Within r²SCAN, intermetallic NbMoAl10 in R-3, rhombohedral is found to have a calculated bandgap energy of 0.00 eV.